DFT results

[r²SCAN+rVV10] fluorine-terminated m-HfO2(001) with a bridging F density of 7.6 nm⁻², Mo atom (in F5Mo; bonded to 5 F, and to O of the surface) of reacted MoF6 (split into F5Mo (on Hf and O) and F (on Hf)), surface coverage 0.95 nm⁻² (remark: one of several forms of this termination; the surface is metastable, as it has a lower form; other products may be lower): smallest bonded Mo–F distance = 1.80 Å, max. Mo-F bond distance = 1.98 Å, d(Mo–O_surf) = 1.82 Å, Δz above the uppermost heavy atom of the adsorbate-free surface = 1.7 Å